First-principles data

r2SCAN's bands fitted to HSE06's (with spin-orbit coupling) gives Rb2SeS2 (Cmc21) an Eg of the adopted band structure in HSE06 with spin-orbit interaction of 2.06 eV.
DD-r2SCANH with spin-orbit coupling gives orthorhombic GaLiO2 (Pna21) an energy by which the lowest direct gap exceeds the band gap with the DD-r2SCANH functional of 0.00 eV.
Meep, on r2SCAN+U with the gap of HSE06 gives orthorhombic VSnO4 (Cmmm) a 248 nm extinction ratio as a wire-grid polarizer of 20.5 dB and a TM transmittance of the wire-grid polarizer at 248 nm of 53 %.
r2SCAN+rVV10 gives monoclinic NaGe3SbTe5 (Cm) an elastic shear modulus of 20 GPa and a Young modulus of 50 GPa.
G0W0 with spin-orbit coupling gives Na2TiGeO5 (P4/nmm) a theoretical E_gap of 6.37 eV.
hybrid DFT (HSE06) gives triclinic Ti6BaO13 (P-1) a formation energy from the elements of -3.22 eV atom⁻¹.
DD-RSH-CAM with spin-orbit coupling gives LT-PtTiGe a theoretical DD-RSH-CAM direct–fundamental gap difference Eg,dir − Eg of 0.98 eV.
DFT (r2SCAN) predicts that the (12-32) surface of Er2Fe3Al (R-3m) has a γ_surf of 1.71 J/m^2.
DFT (r2SCAN) predicts that monoclinic Sc5O7(10-1) (C2/m) has a γ_surf of 1.01 J/m^2.
DFT (r2SCAN) gives rhombohedral Cr2Nb2C3(10-14) (R-3m) a γ_surf of 2.05 J/m^2.
DFT (r2SCAN) predicts that rhombohedral Ti3Sc5N8 (R-3m) has a ρph(300 K) along the best-conducting direction (r2SCAN, SOC-corrected where applicable) of 15.57 μΩ cm and a ρph(300 K) × density of 75.3 μΩ cm g/cm³.
DFT (r2SCAN) gives monoclinic Ag3Pd6Sb (C2/m) an incompressibility of 149 GPa.
DFT (r2SCAN) gives Ti2SnN (P63/mmc) a mean imaginary relative permittivity ε″ due to interband transitions in the 800–2500 nm range of 29.8, an average C_abs/V of a small sphere in water (λ = 700–1350 nm) of 5.9 μm² per μm³ and an average C_abs/V of a small sphere in water (λ = 400–700 nm) of 17.1 μm² per μm³.
the bands' velocities (r2SCAN, with PBEsol's spin-orbit correction) gives A15 Nb3Te a Drude plasma energy at the r2SCAN level, with any correction for the spin-orbit interaction of 4.53 eV.
DFT (r2SCAN) gives TiNbC2 (R-3m) an atomic volume of 10.7 Å³/atom.
r2SCAN+rVV10 gives CaCdSeS (P3m1) a lattice thermal conductivity along the a axis at 300 K from the Boltzmann transport equation with r2SCAN of 3.96 W m⁻¹ K⁻¹, a component of the lattice thermal conductivity tensor along b at 300 K (DFT-r2SCAN, BTE) of 3.96 W m⁻¹ K⁻¹, a phonon thermal conductivity along the c axis at 300 K from r2SCAN Boltzmann transport calculations of 2.71 W m⁻¹ K⁻¹, a phonon mean-free-path at a normalised accumulated thermal conductivity of 0.5 at 300 K (Peierls–Boltzmann equation, r²SCAN) of 17.1 nm, an isotopically pure average lattice thermal conductivity at 300 K (r2SCAN, BTE) of 3.58 W m⁻¹ K⁻¹ and a four-phonon (4ph) share of scattering among the phonons responsible for heat transport at 300 K from the Peierls–Boltzmann equation in r2SCAN of 15.1 %.
Boltzmann equation in r2SCAN gives orthorhombic InZn2PN4 (Pmn21) a coherence fraction κC/(κP + κC) at 300 K from r2SCAN BTE calculations of 0.53 %, a max-to-min anisotropy ratio of the phonon thermal conductivity at 300 K from r²SCAN BTE calculations of 1.33, a lowest principal lattice thermal conductivity at 300 K from the phonon Boltzmann equation with r2SCAN force constants of 23.62 W m⁻¹ K⁻¹, a mean relative phonon linewidth at 300 K (BTE, r2SCAN) of 0.91 % and an average κL at 300 K (BTE, r2SCAN) of 28.81 W m⁻¹ K⁻¹.
r2SCAN+U predicts that triclinic Ta2Cu2O7 (P-1) (remark: the magnetic order is undecided) has a total magnetic moment per atom of 0.09 Bohr magnetons per atom.
G₀W₀@PBEsol gives CuAu3 (Pm-3m) (start: PBEsol) an electron lifetime at 2 eV (G0W0 on PBEsol) of 14.5 fs, an inelastic mean free path λ for electrons at 2 eV from one-shot GW with a PBEsol starting point of 21.6 nm, a G0W0/PBEsol hot-hole lifetime at 2 eV of 14.6 fs, a hole λ_inel (2 eV, G₀W₀ on PBEsol) of 2.7 nm and an inelastic mean free path λ for electrons at 5 eV from one-shot GW with a PBEsol starting point of 4.2 nm.
Boltzmann equation in r2SCAN gives monoclinic AlInSeS2 (Cc) (temperature: 300) a r2SCAN direction-averaged lattice thermal conductivity κL at 300 K of 3.32 W m⁻¹ K⁻¹, a lowest principal lattice thermal conductivity at 300 K from the phonon Boltzmann equation with r2SCAN force constants of 2.43 W m⁻¹ K⁻¹, a max-to-min anisotropy ratio of the phonon thermal conductivity at 300 K from r²SCAN BTE calculations of 1.80, a mean relative phonon linewidth at 300 K (BTE, r2SCAN) of 1.80 % and a coherence fraction κC/(κP + κC) at 300 K from r2SCAN BTE calculations of 2.70 %.
hybrid DFT (HSE06) predicts that orthorhombic La3SiN4F (Pnma) has a theoretical Eg^dir of 3.14 eV and a theoretical Eg^SOC of 3.03 eV.
DFT (r2SCAN) predicts that briartite (FeCu2GeS4) has an elastic shear modulus of 34 GPa and a Young modulus of 90 GPa.
r2SCAN+U predicts that triclinic Fe8Sr12O27 (P-1) has a formation energy from the elements of -2.44 eV atom⁻¹.
DFT (r2SCAN) predicts that hexagonal Ti6CSe2 (P-62m) has a total magnetic moment per atom of 0.20 Bohr magnetons per atom.